With LDA, we obtain for the CsBr2 (110) surface (I4/mmm, #139) (13.8 Å thick film) an electron affinity of 3.63 eV.

With PBEsol, we obtain for Ti3ZrNi4 (I4/mmm, #139) a volume of 13.8 Å³/atom.

With optB86b-vdW, we obtain for a (010) film of YAlO3 (about 11 Å thick (on the ordered crystal's own axes), with Se for the outermost O) an ionization energy of 5.45 eV.

Calculations on the Co3RhMn4 (100) surface (I4/mmm, #139) (10.1 Å thick film) with PBEsol yield a net moment of 2.00 μB/atom.

Calculations on Ag_K in FeKFr2F6 (Fm-3m, #225) (sublattice concentration 1/4) with PBE0 yield a calculated widest gap near the Fermi level of 4.883 eV, a calculated gap between filled and empty levels of 4.883 eV, a net spin moment of the cell of 20 μB and a largest spin moment on one atom of 4.347 μB.

With HSE06, we obtain for Zn_Au in AuYLaSi3 (Fmmm, #69) (sublattice concentration 1/4) a substitution energy of 1.02 eV.

Calculations on a neutral In-on-Ga antisite (site 1 of 2) in In4Ga2PAs5 (Pm) (24-atom cell) with r2SCAN yield a mean outward shift of the defect site's first shell of neighbours of 0.122 Å and a largest shift of a host atom of 0.140 Å.

Calculations on Rh_Al (6-fold site) in δ-Al3Pd2 (sublattice concentration 1/27) with PBEsol yield a substitution energy of 2.33 eV.